Simulation summary

With hybrid DFT (HSE06), we obtain for a Mg-for-Ba substitution in tetragonal BaO3Ti (remark: the perfect host is probably unstable at 0 K) a r_min(Mg–O), charge state q = +4 of 2.01 Å, a distance of the Mg atom from the lattice site, charge +4 of 0.84 Å, a r_min(Mg–O), charge state q = +2 of 2.05 Å, a distance of the Mg atom from the lattice site, charge +2 of 0.91 Å, a r_min(Mg–O), charge state q = 0 of 2.03 Å and a distance of the Mg atom from the lattice site, charge 0 of 1.11 Å.
Calculations on Mg in an interstitial position in bixbyite In2O3 in Ia-3, cubic with DD-RSH-CAM yield a r_min(Mg–O), charge state q = +2 of 2.10 Å.
Calculations on a Mg-for-Zn substitution in GaInO4Zn in R3m, rhombohedral with DD-RSH-CAM (remark: this charge state isn't settled) yield a r_min(Mg–O), charge state q = +2 of 1.92 Å, a distance of the Mg atom from the lattice site, charge +2 of 0.38 Å, a r_min(Mg–O), charge state q = +1 of 1.95 Å, a distance of the Mg atom from the lattice site, charge +1 of 0.11 Å, a r_min(Mg–O), charge state q = 0 of 1.99 Å and a distance of the Mg atom from the lattice site, charge 0 of 0.07 Å.
With hybrid DFT (HSE06), we obtain for a Mg-for-Sc substitution in cubic O3Sc2 (24d site, 6-fold O coordination, mean distance 2.12 Å) a r_min(Mg–O), charge state q = +3 of 1.93 Å, a distance of the Mg atom from the lattice site, charge +3 of 0.49 Å, a r_min(Mg–O), charge state q = +1 of 2.05 Å, a distance of the Mg atom from the lattice site, charge +1 of 0.22 Å, a r_min(Mg–O), charge state q = -1 of 2.08 Å and a distance of the Mg atom from the lattice site, charge -1 of 0.02 Å.
With DD-RSH-CAM, we obtain for a Mg-for-Pb substitution in tetragonal O3PbTi a r_min(Mg–O), charge state q = 0 of 1.99 Å and a distance of the Mg atom from the lattice site, charge 0 of 0.82 Å.
Calculations on Mg on Te's site in alpha-TeO2 in P41212 with hybrid DFT (HSE06) yield a r_min(Mg–O), charge state q = 0 of 1.97 Å, a distance of the Mg atom from the lattice site, charge 0 of 0.27 Å, a r_min(Mg–O), charge state q = -2 of 1.93 Å and a distance of the Mg atom from the lattice site, charge -2 of 0.24 Å.
With DFT (r2SCAN), we obtain for a Mg-for-Be substitution in wurtzite BeO (remark: this charge state isn't settled) a r_min(Mg–O), charge state q = +1 of 1.85 Å and a distance of the Mg atom from the lattice site, charge +1 of 0.11 Å.